[r2SCAN] tetragonal V6WO14 in P42/mnm: V/N = 10.1 A^3/atom
[r2SCAN] cubic FeCoAlGe in F-43m: net magnetic moment μ = 0.00 μB/atom
[r2SCAN+rVV10] rhombohedral ScTiP2 in R-3m: bulk modulus B_0 = 124 GPa
[r2SCAN] Co3Ge in Fm-3m: net magnetic moment μ = 1.11 μB/atom